At the DFT (r2SCAN) level, LiFeIr3Al [Amm2] shows a crystallographic density Dx of 14.26 g cm⁻³, a signed distance to the hull of all other phases (positive above) of 70 meV per atom, an E_coh per atom of 5.66 eV atom⁻¹ and a density of states at the Fermi energy of 0.30 per eV per atom. According to r²SCAN+rVV10, IrNiGe2 [P2_1, no. 4] has a crystallographic density Dx of 12.09 g cm⁻³, a signed distance to the hull of all other phases (positive above) of 208 meV per atom, an E_coh per atom of 5.30 eV atom⁻¹ and a density of states at the Fermi energy of 0.48 per eV per atom. According to DFT (r2SCAN), Ni4AlGeSi2 [P1] has a crystallographic density Dx of 6.97 g cm⁻³, an E_coh per atom of 4.82 eV atom⁻¹ and a density of states at the Fermi energy of 0.338 per eV per atom. At the DFT (r2SCAN) level, Ga3Pt4Co5 [C2/m, no. 12] shows a crystallographic density Dx of 13.54 g cm⁻³, a signed distance to the hull of all other phases (positive above) of 113 meV per atom, an E_coh per atom of 4.85 eV atom⁻¹ and a density of states at the Fermi energy of 0.51 per eV per atom.